| Crystal | Symmetry | System | Theory | Remark | ΔHf [eV per atom] | measured |
|---|---|---|---|---|---|---|
| chromium palladium cobalt oxide CrPd3Co2O6 | C2/m, #12 | - | LDA | doubtful: it includes the strain energy of another functional's geometry | -1.3 | - |
| indium aluminum phosphide InAlP2 | Cm, #8 | - | PBEsol | - | -0.4 | - |
| copper niobium oxide CuNbO3 | R-3c, #167 | - | PBEsol | - | -1.9 | - |
| Pt2PbSnS3Se5 | - | 2D form | PET-OMat-S (machine-learned potential) | - | -0.3 | - |
| magnesium mercury selenide MgHgSe2 | R3m, #160 | - | r2SCAN+D3(BJ) | doubtful: it includes the strain energy of another functional's geometry | -0.8 | - |
| tin selenide SnSe2 | Fd-3m, #227 | - | PBE | - | -0.3 | SnSe2 (P-3m1): formation enthalpy = -124.7 kJ/mol, or -0.4308 eV/atom (298 K) |
| W2Ta2CN3 | Fmm2, #42 | - | WC | - | -1.0 | - |
| LuAl3 | P63/mmc | - | r²SCAN | - | -0.4 | - |
| HZn2PO5 | P-1 | - | r²SCAN | - | -2.0 | - |
| Hf3S2Se2Te2 | C2/m, #12 | - | rev-vdW-DF2 | - | -1.3 | - |
| NiCoGeSi | Pmm2, #25 | - | PET-OMat-S (machine-learned potential) | doubtful: it relaxed to a cell whose proportions differ from the given one's by over 8% | -0.3 | - |
| alpha-cristobalite SiO2 | P4_12_12, #92 | - | r²SCAN | - | -3.0 | formation enthalpy = -909.5 kJ/mol, or -3.142 eV/atom (α-cristobalite, 298 K) |
| Zn3HgTe2Se2 | Cm, #8 | - | PET-MAD-S 1.6 (machine-learned potential) | - | -0.6 | - |
| cadmium scandium oxide CdSc2O4 | R3m, #160 | - | MACE-MPA-0 (machine-learned potential) | - | -2.9 | - |
| WTiO4 | Pmmm | - | SCAN | doubtful: it includes the strain energy of another functional's geometry | -2.6 | - |
| Ta2MoO8 | - | sheet | r²SCAN | - | -2.5 | - |
| Sn2Si2SSe7 | P1 | - | r2SCAN+D3(BJ) | doubtful: it includes the strain energy of another functional's geometry | -0.5 | - |
| Ba2CaHfZr2O9 | Amm2 | - | SevenNet-l3i5 (machine-learned potential) | - | -3.2 | - |
| Sn6Ge3Si5 | Cm, #8 | - | PBE+D3(BJ)+SOC | doubtful: it includes the strain energy of another functional's geometry | 0.1 | - |
| neodymium gallium oxide NdGaO3 | R-3c, #167 | - | MACE-MPA-0 (machine-learned potential) | - | -2.8 | - |
| Mg4SiGe | R-3m, #166 | - | PBEsol | doubtful: it includes the strain energy of another functional's geometry | -0.2 | - |
| TiO2(B) | C2/m | - | LDA | - | -3.4 | TiO2 (tetragonal (γ)): formation enthalpy = -944 kJ/mol (298 K) |
| Au-In compound AuIn4 | Ccce, #68 | - | PET-OMat-S (machine-learned potential) | - | -0.1 | - |
| hafnium zirconium titanium silicide HfZr2TiSi4 | Pm, #6 | - | PW91 | doubtful: it includes the strain energy of another functional's geometry | -0.8 | - |